TASK gives an O vacancy near the interface of amorphous SiO2 on amorphous InGaZnO4 (model 2) (4.4 Å into the amorphous SiO2 from interface 2, at a site bonded to 2 Si) (remark: one site in one model; the same calculation in HSE06 missed its lab check) a +2/0 trap level above the valence band edge of amorphous InGaZnO4 of 0.79 eV.
HSE06-D3(BJ)//r2SCAN+rVV10 gives the reaction In (adatom) + Ga (top layer) → In (top layer) + Ga (adatom) (incorporation of an adatom) on clean GaN (10-10) facet (1.32 nm² cell) (remark: not checked against measurements; includes a rearrangement of the surface) an incorporation energy, with negative values meaning that incorporation is favored of 0.90 eV.
transition-state theory on optB88-vdW//r2SCAN+rVV10 predicts that the reaction O-H* + MoCl5 → O-MoCl4* + HCl at a full inhibitor layer of pyrrole (bound by pyrrole + OH* → C4H4N* + H2O; 2.7 per nm²) on a-Al2O3 with an OH site density of 7.2 sites/nm² (1.11 nm² cell, gas at 10 Pa) (remark: not checked against measurements; from a constrained structure, not a true saddle; one patch of a glass that a learned potential made; the slab has a lower form; the true top may be higher; with estimated vibrations) has an Arrhenius activation energy of the reaction from the adsorbed state at 400 °C of 0.38 eV, a base-10 logarithm of the unimolecular rate constant from the adsorbed state in s⁻¹ at 400 °C of 10.4 and a log10 of the reaction probability at 400 °C of 0.0.
rev-vdW-DF2 gives the band of the O-H stretch of hydrogen-bonded OH bonded to Si (one mode per cell) at the reacting site after the step O-H* + O-SiCl3* → (O)2SiCl2* + HCl (earlier: SiCl4 binds at O-H and loses Cl as HCl) on a-SiO2 terminated by OH at an areal density of 4.1 nm⁻² (1.5 nm² cell) (remark: such values missed their lab check in r2SCAN+rVV10; one small patch, and a learned potential made the glass; the product may have lower forms) a harmonic frequency ω of 3540 cm⁻¹.
ωB97M-V//r2SCAN+rVV10 gives the reaction N-Zr(NMe2)3* + NH3 → N-Zr(NH2)(NMe2)2* + HNMe2 (co-reactant's ligand exchange; following N-H* + Zr(NMe2)4 → N-Zr(NMe2)3* + HNMe2; the grafted Zr is bonded to one NH and one NH2 of the surface) on NH2/NH-terminated β-Si3N4(0001) (6.0 NH2 nm⁻², 6.0 NH nm⁻²) (1.50 nm² cell) (remark: not checked against measurements) an E_ads of the unreacted molecule (negative = bound) of -0.65 eV, an E(separated products) − E(separated reactants) of 0.26 eV, a reaction energy for the lowest-energy site found, between separated reactants and separated products of -0.02 eV, a pre-desorption reaction energy, from separated reactants to adsorbed products of -0.45 eV and a ΔE_des of the gaseous product of 0.71 eV.
r2SCAN predicts that the C–vacancy pair moving on the O sublattice in rock-salt magnesium oxide (path: the lowest for long-range travel, charge 0) (remark: a change of spin could lower the barrier; the supercell may bias an open shell's anisotropy; not checked against measurements) has an activation energy for migration under hydrostatic strain, volume change -1.5% of 4.119 eV, an activation energy for migration under hydrostatic strain, volume change +1.5% of 3.842 eV, a migration energy at -2% biaxial strain in the (001) plane for the most favorable orientation of 4.165 eV, a migration energy at +2% biaxial strain in the (001) plane for the most favorable orientation of 3.635 eV, a migration energy at -1% strain under uniaxial stress along [110], most favorable orientation of 4.016 eV and a migration energy at +1% strain under uniaxial stress along [110], most favorable orientation of 3.862 eV.
harmonic transition-state theory on optB88-vdW//rev-vdW-DF2 predicts that the reaction MoO2Br2* → MoO2Br* + Br* on Mo(110) precovered with 3.6 Br per nm² (1.12 nm² cell) (remark: the same calculation in rev-vdW-DF2 missed its lab check on clean surfaces' barriers; the layer rearranges into a higher form than its reference, and a lower one may exist; it may split as it lands; the saddle has no imaginary mode on a rigid slab; may be too fast, as any rise to the separated fragments isn't counted) has a log10 of the forward rate constant in s⁻¹ at 200 °C of 9.6, a log10 of the forward rate constant in s⁻¹ at 300 °C of 10.1 and a log10 of the forward rate constant in s⁻¹ at 400 °C of 10.5.
harmonic transition-state theory on r2SCAN+rVV10//rev-vdW-DF2 predicts that the reaction Ru(acac)3* + O* → Ru(acac)2* + CH3C(O)2CHC(CH3)O* on Ru(10-11) (acac: acetylacetonate) (remark: the same calculation in rev-vdW-DF2 missed its lab check on barriers; close to its periodic image, so may depend on the cell's size; the barrier may be far too high, as the path may not begin at the reactant's lowest pose; only an estimate, as no saddle converged) has a lg(kf/s⁻¹) at 200 °C, site-normalised, unit coverages of -13.5, a lg(kf/s⁻¹) at 300 °C, site-normalised, unit coverages of -8.6, a lg(kf/s⁻¹) at 400 °C, site-normalised, unit coverages of -5.1 and a log10 of the reverse rate constant in s⁻¹ at 300 °C, per site at unit coverages of -5.7.
binary-encounter-Bethe (BEB) theory on Hartree-Fock orbitals with an ωB97M-V threshold gives gaseous MoO2(OH) (name: hydroxodioxomolybdenum) (remark: not checked against measurements; Hartree-Fock's electronic state may differ from DFT's) an electron-impact TICS at 10 eV of 0.0379 Å², an electron-impact TICS at 12 eV of 0.161 Å², an electron-impact TICS at 15 eV of 0.554 Å², an electron-impact TICS at 20 eV of 2.02 Å², an electron-impact TICS at 30 eV of 4.54 Å² and an electron-impact TICS at 50 eV of 6.94 Å².
r2SCAN+rVV10 gives Y:ZrO2 (polar Pca2_1, 12.5% cation substitution, adjacent cation planes ⊥ a filled in sequence, compensating vacancies on 3.12% of O sites) (stress-free, Zr28Y4O62 cell, uniform polarization reversal with oxygen crossing the cation planes, through Pbcm) (remark: the polar phase is strongly distorted; includes an atom's hop to another site) an average anion displacement relative to the cations of 0.755 angstrom and a path-averaged dynamical charge of the anion of -2.00 e.
harmonic transition-state theory on r2SCAN+rVV10//rev-vdW-DF2 gives *CH3NC(CH3)O → *CH3C(O)NCH2 + *H over Ir(111) (remark: the same calculation in rev-vdW-DF2 missed its lab check on barriers) a log10 of the forward rate constant in s⁻¹ at 200 °C of 5.2, a log10 of the forward rate constant in s⁻¹ at 300 °C of 6.5, a log10 of the forward rate constant in s⁻¹ at 400 °C of 7.3 and a log10 of the reverse rate constant in s⁻¹ at 300 °C, per site at unit coverages of 4.5.
ωB97X-D3(BJ) gives gaseous Ba(OH)⁻ (singlet, anion of: hydroxobarium) a Ba–O interatomic distance of 2.252 angstrom.